When bare tetragonal SrTiO₃(001), TiO₂-ended, after 7.4 O per nm² were each replaced by 2 Cl (1.21 nm² cell) is calculated with r2SCAN+rVV10 (remark: a rebuilt layer, which a real surface needn't reach; from a provisional projection), the mean Sr–O back-bond ICOHP on the unmodified surface (bonds that stay intact, surface Sr later lifted and bonded to 5 added Cl) is -0.57 eV and the mean ICOHP per surviving Sr–O back bond on the modified surface (lifted surface Sr bonded to 5 of the added Cl atoms) is -0.80 eV.
We ran r2SCAN+rVV10 on the initially bare rutile GeO₂(110) surface at HBr coverage of 0.9 nm⁻² (1.07 nm² cell) (remark: from a provisional projection; sensitive to the slab's thickness) and found that its mean ICOHP of the intact Ge–O back bonds before modification, for surface Ge bonded to 1 Br of the added atoms is -6.25 eV and its mean ICOHP of the intact Ge–O back bonds after modification, for surface Ge bonded to 1 added Br is -5.23 eV.
When initially bare α-MoO3(010), after adsorbing 7.0 HF per nm² (1.29 nm² cell) is calculated with r2SCAN+rVV10 (remark: a rebuilt layer, which a real surface needn't reach; from a provisional projection; the slab may be too thin), the mean ICOHP of the intact Mo–O back bonds before modification, for surface Mo bonded to 1 F of the added atoms is -5.70 eV and the mean ICOHP of the intact Mo–O back bonds after modification, for surface Mo bonded to 1 added F is -5.90 eV.